- amorphous HfO$_2$ with a surface OH density of 6.7 nm⁻², surface O atom (bonded to 2 Hf; accepting an H bond from N; 1.4 Å below the adsorbate-free surface's top heavy atom) beside reacted Sn(NMe2)4 (turned into C8H25N4Sn (with H from the slab, on Hf and O)), θ = 0.84 nm⁻²: r2SCAN+rVV10 (remark: one small patch, and a learned potential made the glass; other products may be lower) min. O-Hf bond distance 2.00 angstrom, O-Hf bond length (max) 2.02 angstrom, H···acceptor distance of the hydrogen bond accepted from N 1.70 angstrom